DFT results

| compound | system | functional | remark | result |
|---|---|---|---|---|
| Si(100)-(2×1), with one H on each dimer atom | Cl atom (bonded to Ta; Cl-Ta 2.32 Å; one of 4 alike) of intact adsorbed TaCl5, coverage 0.85 per nm² | HSE06 ΔSCF on r²SCAN+rVV10 geometries | its lab check passed, but had no case like this | chlorine 2p3/2 ionisation energy referred to the adsorbate-free surface's vacuum level after calibration against a single measured line 203.85 eV |
| TiO2 (anatase, 8 f.u.) with Ti partially replaced by 4 Sc and 4 Ta | lowest-energy config. found, stress σ = 0 | HSE06 on r²SCAN+rVV10 geometries | the same calculation in r2SCAN+rVV10 missed its lab check; these methods wrongly put other TiO2 phases below rutile | total energy referenced to the rutile polymorph -57.6 meV per formula unit |
| a-HfO2 with a surface OH coverage of 6.7 per nm² | methanesulfonic acid adsorbed, 1.19 nm² surface unit cell | transition-state theory on HSE06-D3(BJ)//r²SCAN+rVV10 | not checked against measurements; one patch of a glass that a learned potential made | Ea(molecular desorption, 250 °C) in the Arrhenius rate law 1.26 eV; log10 k_des (k_des in s⁻¹) for desorption of the intact molecule at 150 °C 2.9; log10 k_des (k_des in s⁻¹) for desorption of the intact molecule at 250 °C 5.8; log10 k_des (k_des in s⁻¹) for desorption of the intact molecule at 350 °C 7.7; log10 k_des (k_des in s⁻¹) for desorption of the intact molecule at 450 °C 9.1 |
| Ti(C2H5)I3* → Ti(C2H4)I3* + H* step on the Al-terminated γ-TiAl(110) slab | - | harmonic transition-state theory on rev-vdW-DF2 | this method missed its lab check on barriers; further bonds break past the saddle | base-10 logarithm of the forward reaction rate constant in s⁻¹ at 200 °C 4.3; base-10 logarithm of the forward reaction rate constant in s⁻¹ at 300 °C 5.9; base-10 logarithm of the forward reaction rate constant in s⁻¹ at 400 °C 7.0; log10 of the reverse reaction rate per site in s⁻¹ at unit coverages and 300 °C 5.6 |
| the gas-phase dissociative ionization e⁻ + B(O)H → BH⁺ + O + 2 e⁻ | - | B2GP-PLYP-D3(BJ)//ωB97X-D3(BJ) | not checked against measurements | reaction threshold energy from thermochemistry at 0 K 19.15 eV |
| native oxide of tungsten, modeled as amorphous WO3 with 4.1 OH per nm² | reaction O-H* + HfCl4 → O-HfCl3* + HCl at a full inhibitor layer of bis(dimethylamino)dimethylsilane (bound by SiMe2(NMe2)2 + 2 H* → SiC4H13N* + C2H7N; 2.0 per nm²), less one molecule per cell,, 10 Pa gas pressure, 1.46 nm² cell | transition-state theory on optB88-vdW//r²SCAN+rVV10 | not checked against measurements; an unconfirmed saddle; one patch of a glass that a learned potential made; with estimated vibrations | Arrhenius activation energy for reaction from the adsorbed state (250 °C) 0.62 eV; log10 k_fwd (k_fwd in s⁻¹, adsorbed reactant) at 250 °C 7.2; log10 of the reverse rate constant in s⁻¹ at 250 °C 6.0; log10 of the reactive uptake coefficient at 250 °C 0.0 |
| intermediate in the aqueous cleavage of the Si-Si bond of SiF-Si across the dimer of a nine-atom cage cut from Si(100) and capped with H (a cluster model of silicon) by water | 3 further explicit waters, in pure water, direct path with no adduct; at this point: with the bond broken and a new group on the center | B3LYP-D4/C-PCM | - | length of the Si–Si bond to the leaving group 4.031 angstrom; internuclear separation R(Si–O) of the new bond 1.668 angstrom; angle subtended at the central atom by the added group and the leaving group 52 degrees |
| the reaction Ir(EtCp)(cod)* → Ir(cyclo[CCH2CH2CHCHCH2CH2CH])(EtCp)* + H* on Ir(111) precovered with 5.6 NH per nm² | 1.61 nm² cell, cod: 1,5-cyclooctadiene | optB88-vdW//rev-vdW-DF2 | the same calculation in rev-vdW-DF2 missed its lab check on clean surfaces' barriers; the layer has a lower arrangement that the search missed; the layer rearranges into a higher form than its reference, and a lower one may exist; the search may have missed a lower arrangement of the layer | activation energy from the adsorbed reactant 1.41 eV |